Computed values

When the etch step (*O)2SiF2 + Cl2(g) → (*O)SiClF2 + *OCl (Cl2 breaking the Si-O back bond) on α-quartz SiO<sub>2</sub>(0001) with a silanol number of 9.7 OH/nm² (all geminal) (in-plane cell area of 1.44 nm²) is calculated with RPBE//r²SCAN+rVV10 (remark: r2SCAN+rVV10 missed its lab check on barriers; a lower path may exist), the E<sub>a</sub> (from the adsorbed state) is 2.96 eV, the ΔE‡ measured from the separated reactants is 3.01 eV and the E<sub>a</sub>,overall (largest value of later-state energy minus earlier-state energy) is 3.01 eV.

We ran rev-vdW-DF2//r²SCAN+rVV10 on the etch step (*Si)2SiCl2 → the surface without it + SiCl2(g) (SiCl2 leaving; once the site has reacted with 1 HCl) on Si(111) with a full layer of Cl, one on each top Si atom (cell area 1.15 nm²) (remark: r2SCAN+rVV10 missed its lab check on barriers; includes the strain of a crowded layer) and found that its energy barrier is 1.66 eV, its reverse activation energy from an intermediate is 0.34 eV and its max_(i<j) (E<sub>j</sub> − E<sub>i</sub>) along the reaction path, including desorption is 1.68 eV.